We ran r2SCAN+rVV10 on the reaction Ru(PhEt)* + H2 → RuH(PhEt·H)* on AlN(0001), with NH2 on three in four of the top Al atoms and NH3 on the rest, carrying the product of Ru(PhEt)(Et-chd) → Ru(PhEt)* + Et-chd (1.00 nm² supercell) (remark: a structure isn't fully relaxed; the path runs on past a lower product; the polar slab has an unscreened field; the precursor's own reaction is doubtful) and found that its length of the new H-C bond in the product is 1.10 angstrom and its length of the new Ru-H bond in the product is 1.60 angstrom.

When the reaction O-H* + Ru(cymene)(chd) → O-Ru(chd)(cymene·H)* (Ru(cymene)(chd) = (1,3-cyclohexadiene)(p-cymene)ruthenium) on hydroxylated m-ZrO2(-111), bridging OH coverage 4.5 nm⁻² (1.33 nm² supercell) is calculated with r2SCAN+rVV10, the length of the new H-C bond in the product is 1.10 angstrom and the length of the new Ru-O bond in the product is 2.39 angstrom.

We ran r2SCAN+rVV10 on the reaction O-H* + Ru(tmm)(CO)3 → O-Ru(CO)3(tmm·H)* (Ru(tmm)(CO)3 = tricarbonyl(trimethylenemethane)ruthenium) on aminated monoclinic HfO2(001), with 3.8 bridging NH2 and 3.8 bridging OH per nm² (1.06 nm² cell) (remark: the slab has a lower form) and found that its length of the new H-C bond in the product is 1.10 angstrom and its length of the new Ru-O bond in the product is 2.13 angstrom.

When the reaction O-H* + Ru(PhEt)(Et-chd) → O-Ru(PhEt)(Et-chd·H)* (Ru(PhEt)(Et-chd) = (1-ethyl-1,4-cyclohexadiene)(ethylbenzene)ruthenium) on amorphous Si2N2O surface terminated with 1.7 NH2, 3.4 OH and 3.4 NH groups per nm² (1.18 nm² supercell) is calculated with r2SCAN+rVV10 (remark: its edge-sharing tetrahedra may be unusually reactive; one patch of a glass that a learned potential made; the slab has a lower form), the length of the new H-C bond in the product is 1.09 angstrom and the length of the new Ru-O bond in the product is 2.11 angstrom.

When the reaction O-H* + Mo(C6H6)2 → O-Mo(C6H6)(C6H6·H)* on amorphous TiO2 surface with an OH density of 4.1 nm⁻² (1.46 nm² supercell) is calculated with r2SCAN+rVV10 (remark: one patch of a glass that a learned potential made), the length of the new H-C bond in the product is 1.09 angstrom and the length of the new Mo-O bond in the product is 2.09 angstrom.

When the reaction O-H* + Ru(C6H6)(chd) → O-Ru(C6H6)(chd·H)* (Ru(C6H6)(chd) = (benzene)(1,3-cyclohexadiene)ruthenium) on β-Si3N4(0001) with 6.0 OH and 6.0 NH per nm² (1.50 nm² cell) is calculated with r2SCAN+rVV10 (remark: the slab has a lower form), the length of the new H-C bond in the product is 1.09 angstrom and the length of the new Ru-O bond in the product is 2.35 angstrom.

When the reaction O-H* + Ru(cymene)(chd) → O-Ru(cymene)(chd·H)* (Ru(cymene)(chd) = (1,3-cyclohexadiene)(p-cymene)ruthenium) on TiN(111) ending in a complete oxygen layer at the would-be nitrogen sites, with every third O atom bonded to H (0.93 nm² supercell) is calculated with r2SCAN+rVV10, the length of the new H-C bond in the product is 1.09 angstrom and the length of the new Ru-O bond in the product is 2.34 angstrom.

We ran r2SCAN+rVV10 on the reaction O-H* + hexyne → O-(hexyne·H)* (hexyne = 3-hexyne) on disordered RuO2 on Ru(0001) with an OH density of 3.8 nm⁻² (ruthenium native-oxide model) (1.57 nm² supercell) (remark: a structure isn't fully relaxed; one patch of a glass that a learned potential made; other bonds change too) and found that its length of the new H-C bond in the product is 1.09 angstrom and its length of the new C-O bond in the product is 1.34 angstrom.